Calculated properties

At the B3LYP-D4/C-PCM level, the first transition state in the aqueous cleavage of the Ga-O bond of GaCl2(H2O)-OGa(OH)2(H2O) (a cluster model of Ga2O3) by F⁻ (3 further explicit waters, etchant at 1 mol/L, a path on which the metal first binds the new group; at this point: Ga-F forms) shows a Ga(central)–O(leaving) bond length of 1.907 Å, a magnitude of the imaginary wavenumber of 109 1/cm, a forming Ga–F bond distance of 2.584 Å and an entering group–reaction centre–leaving group angle of 80 degrees.